Crystal, Space group, Case, Method, Remark, Result
added Ni atom in a-Al₂O₃, -, "charge +2, mean over cells' lowest sites", r2SCAN, this method missed its lab check; a learned potential made the glass, nearest-neighbor distance of Ni 1.90 Å
tetragonal tungsten silicide, "I4/mmm, No. 139", "B randomly substituted for Si, 3.2 per 100 lattice sites, or 5% of the Si sites", PBEsol, -, shortest B–B distance 2.69 Å; minimum B–W nearest-neighbor distance 2.47 Å; minimum B–Si nearest-neighbor distance 2.41 Å; shortest W–W distance 3.10 Å; minimum W–Si nearest-neighbor distance 2.52 Å; shortest Si–Si distance 2.54 Å
bare Re(0001), -, "etch step HF(g) → F (on 3 Re) + H (on 3 Re) (HF breaking its H-F bond), 1.05 nm² cell", RPBE//r2SCAN+rVV10, not checked against measurements, "intrinsic activation energy (relative to the adsorbed reactant) 0.33 eV; relative energy of the transition state, with the separated reactants as zero 0.38 eV; reverse activation barrier, Ea,rev 1.07 eV; effective activation energy Ea,eff (largest uphill climb from any state to a later one) 0.38 eV"
gaseous MoCp(OH)2⁺, -, "singlet, cation of: (cyclopentadienyl)dihydroxomolybdenum", ωB97X-D3(BJ), a ground state's spin is unsure, shortest distance from the central molybdenum atom to a ligand carbon atom 2.256 Å; longest Mo–C distance from the central atom to a ligand 2.334 Å; Mo–O distance (center to ligand) 1.806 Å; smallest Cp–Mo–O bond angle 117 °; maximum Cp–Mo–O angle 121 °; ∠O–Mo–O 122 °
monoclinic Al₇BN₈, "Cm, No. 8", "Cl in an interstitial position, an ordered alloy", HSE06, a lower state may be missing; this method missed its lab check, minimum stable charge q_min -1 e
amorphous In-Ga-Zn-O (In:Ga:Zn = 1:3:6), -, "Zn atom (bonded to 4 O; 3.44 Å from the defect) at an O vacancy (charge 0; the missing O was bonded to 1 Ga and 3 Zn; nearest metals Ga at 1.6 Å, Zn at 1.6 Å, Zn at 1.9 Å, Zn at 2.5 Å and Zn at 3.3 Å)", r2SCAN, such values missed their lab check; a learned potential made the glass, ⁶⁷Zn quadrupole coupling constant (C_Q) 47.7 MHz; asymmetry parameter η of the electric field gradient tensor 0.34
tetragonal La₃Ga₄Cl, "I4/mcm, No. 140", r2SCAN structure, PBEsol, -, Sharvin conductance per unit area through the (001) plane 0.257 ×10¹⁵ S/m²; Sharvin conductance per unit area through the (100) plane 0.212 ×10¹⁵ S/m²; Sharvin conductance per unit area through the (110) plane 0.203 ×10¹⁵ S/m²; Sharvin conductance per unit area through the (101) plane 0.248 ×10¹⁵ S/m²; Sharvin conductance per unit area through the (111) plane 0.234 ×10¹⁵ S/m²
monoclinic hafnium zirconate, "Pc, No. 7", "N incorporated on the O sublattice, polar orthorhombic phase, Hf and Zr in alternate (001) planes, charge +2, spin 1/2, on the O site with 2 Hf and 1 Zr at a mean 2.11 Å, about C1 symmetry, nucleus: O with 1 N at 1.38 Å, 2 Hf at 2.21 to 2.29 Å and 1 Zr at 2.45 Å, 1.38 Å from the atom with the most spin", PBEsol on HSE06 geometries, -, isotropic hyperfine interaction with the oxygen-17 nucleus -5.07 MHz; b(¹⁷O) in A∥ = a + 2b -25.8 MHz; ¹⁷O CQ -10.3 MHz; ∫(ρ↑ − ρ↓) dV over the atom's Voronoi cell 0.152 electrons
O₃ on a-Al₂O₃ with 7.2 F per nm², -, "coverage 0.90 per nm², intact", r2SCAN+rVV10, "the gap nearly closes, so it's sensitive to the cell and method; one small patch, and a learned potential made the glass; the surface is metastable, as it has a lower form", "substrate deformation energy E_def,sub 0.16 eV; adsorbate distortion energy 0.03 eV; adsorbate-surface interaction energy E_int at the adsorbed geometry -0.98 eV; adsorption energy contribution from nonlocal vdW correlation -0.16 eV; change in vibrational zero-point energy (ZPE) due to adsorption 0.06 eV; top harmonic vibrational wavenumber of the adsorbate 1258 1/cm"
Ta(CH₃)₂ adsorbed on the Si-terminated TaSi₂(10-12) surface, -, -, r2SCAN+rVV10//rev-vdW-DF2, the same calculation in rev-vdW-DF2 missed its lab check, "formation energy (reference species: Ta(s), CH₄(g), H₂(g)) 0.86 eV"
w-aluminium nitride, -, "Zr incorporated on the Al sublattice, net spin 1 μB at charge 0 and 2 μB at charge -1", DD-r2SCAN, "such barriers missed their lab check, and real ones can be far lower", "classical activation energy for electron capture at charge 0, from the CC diagram 0.01 eV; Marcus barrier height for electron trapping at the defect with charge 0 0.00 eV"
polar dissociation of an isolated InFBr₂ molecule to InFBr⁺ and Br⁻ by electron impact, -, -, B2GP-PLYP-D3(BJ)//ωB97X-D3(BJ), not checked against measurements, thermochemical threshold at 0 K 8.22 eV